Compound & Symmetry & System & Functional & Remark & Result \\
\hline
amorphous InGaZnO4 & - & Zn atom (bonded to 5 O; 3.95 Å from the defect) at interstitial H (charge -1; as a hydroxyl; nearest metals Ga at 2.7 Å, In at 2.8 Å, In at 2.8 Å, Zn at 2.9 Å and In at 2.9 Å) & HSE06 on r2SCAN geometries & such values missed their lab check; a learned potential made the glass; it may ionize in a larger cell; metals trap two of the electrons, and in HSE06 such forms are almost never as stable as charge +1 & zinc-67 quadrupolar coupling C_Q 20.2 MHz \\
a-In-Ga-O (cation ratio In:Ga = 3:1) & - & Ga atom (bonded to 4 O; 3.94 Å from the defect) at an O vacancy holding one H (charge +1; as H on metal; the missing O was bonded to 4 In; nearest metals In at 2.0 Å, In at 2.4 Å, In at 2.5 Å, In at 2.6 Å and In at 3.2 Å) & HSE06 on r2SCAN geometries & such values missed their lab check; a learned potential made the glass & C_Q(⁷¹Ga) -16.6 MHz \\
amorphous oxide with a metal composition of In:Ga:Zn = 1:2:1 & - & In atom (bonded to 6 O; 3.55 Å from the defect) at an O vacancy (charge +2; the missing O was bonded to 2 In and 1 Ga; nearest metals In at 2.4 Å, Ga at 2.6 Å, Ga at 2.8 Å, In at 3.0 Å and Ga at 3.2 Å) & LAK on r2SCAN geometries & such values missed their lab check, which had only other elements; a learned potential made the glass & quadrupole coupling constant C_Q of ¹¹⁵In -140 MHz \\
uncharged 180° domain wall in an NbOI2-type monolayer of NbOI2 & - & at +4% strain along the metal-oxygen chain axis with the other axis held, started between two pairs of chains, two walls per 2 cells & DFT (PBEsol) & not checked against measurements; the wall may be at a saddle, and functionals differ widely & wall line energy γ$_{DW}$ (negative values indicate a preference for stripes) 0.60 meV/Å; ratio of the peak polar displacement between domain walls to that of the monodomain layer 0.99 \\
clean TiN(100) surface & - & N atom (in C6H18N3Sn; bonded to 2 C and Sn, and to Ti of the surface; one of 2 alike) of reacted Sn(NMe2)4 (split into C6H18N3Sn (on Ti) and C2H6N (on Ti)), adsorption density 0.86 nm⁻² & PBEsol ΔSCF on r2SCAN+rVV10 geometries & not checked against measurements; other products may be lower; the hole is probably overscreened in this small cell & vacuum-referenced N 1s binding-energy shift (using the adsorbate-free surface work function) relative to N bonded to 2 C and Sn in gaseous Sn(NMe2)4 -1.76 eV \\
a regular Si-Si bond near the interface of SiO2 on Si(001) & - & 0.2 Å into the amorphous SiO2 from interface 2, total charge 0, reaction: Si-Si + H2 → Si-H + H-Si & RPBE & one path at one site in one model; a route with other bond changes is lower; not checked against measurements & energy at the top of the minimum-energy path relative to the unreacted neutral site and isolated H$_2$ 2.97 eV \\
hydroxylated (101) face of α-cristobalite (SiO$_2$) bearing 4.9 Q³ silanols per nm² & - & etch step (*O)3GeF + HCl(g) → (*O)2GeClF + *OH (HCl breaking the Ge-O back bond; Ge in place of the reacting Si atom), simulation cell of 1.63 nm² & HSE06-D3(BJ)//r2SCAN+rVV10 with a CCSD(T) cluster correction & r2SCAN+rVV10 missed its lab check on barriers & reaction barrier measured from the adsorbed initial state 1.14 eV; transition-state energy minus the sum of the isolated reactant energies 0.86 eV; activation energy of the reverse reaction 0.69 eV; overall barrier height (largest energy of any state relative to any preceding state) 1.14 eV \\
the aqueous cleavage of the Si-O bond of SiF3-OSi(OH)3 (a cluster model of SiO2) by water (helped by F⁻) & - & 3 further explicit waters, etchant at 1 mol/L, associative path & ωB97M-V/SMD//B3LYP-D4 & this method missed its lab check & ΔE$_{elec}$ of the reactant complex vs. separated reactants -72.1 kJ mol⁻¹; electronic energy of the first transition state (Si–O bond formation with 2 hydrogen transfers) with respect to the isolated reactants -47.4 kJ mol⁻¹; electronic energy change on forming the intermediate adduct from the isolated reactants -101.8 kJ mol⁻¹; electronic energy of the post-reactive complex measured from the reactants at infinite separation -95.6 kJ mol⁻¹ \\
vanadium on W's site in free-standing monolayer WS2 (2H) under 4% biaxial tension & - & - & hybrid DFT (HSE06) & a hybrid suits the metal reservoir poorly; a lower bound, as the guest's own compounds aren't counted; not checked against measurements & defect formation energy in the neutral charge state, W-rich limit, bulk bcc V as the V reservoir -0.26 eV; defect formation energy in the neutral charge state, S-rich limit, bulk bcc V as the V reservoir -2.84 eV \\
gaseous RuH2Cl & - & name: chlorodihydridoruthenium & ωB97X-D3(BJ) & a species has a lower, rearranged form & Ru Hirshfeld charge 0.35 e; Hirshfeld charge on each H atom -0.07 e; Cl Hirshfeld charge -0.22 e; Hirshfeld spin population ρ$_{spin}$(Ru) 0.93; Hirshfeld spin on each H -0.01; Hirshfeld spin population ρ$_{spin}$(Cl) 0.09 \\
AlPt & #198 & freestanding 1.13 nm thick membrane with (111) surface orientation, made, 16 atomic layers thick, inequivalent surfaces, Pt termination on top, cleaved 0.87 Å above the next Al plane, current in the [1$\bar{2}$1] direction at 300 K & PBEsol + non-self-consistent spin-orbit coupling on rescaled r2SCAN geometries & not checked against measurements & width-normalized ballistic conductance at ΔE$_F$ = -0.2 eV 3.17 G₀/nm; width-normalized ballistic conductance at ΔE$_F$ = -0.1 eV 2.87 G₀/nm; width-normalized ballistic conductance at ΔE$_F$ = +0.1 eV 3.64 G₀/nm; width-normalized ballistic conductance at ΔE$_F$ = +0.2 eV 3.21 G₀/nm \\
Si$_{0.5}$Ge$_{0.5}$(100)-(2×1) with the single dangling bond of every dimer atom passivated by H & - & band of the Ge-H stretch of GeH bonded to three Si (mixed with the Ge-H stretch of GeH bonded to Ge and two Si; one mode per cell), in-plane cell area of 1.2 nm² & r2SCAN+rVV10 & not checked against measurements; this method's intensities are noisy on Si and Ge, and weak ones by twofold or more; one random arrangement of the alloy & absolute IR intensity A per cell (E-field perpendicular to the surface) 72 km/mol \\